DFT results

With r2SCAN, we obtain for Ga1 Hf2 O4 in R-3m, rhombohedral a theoretical Eg of 0.00 eV.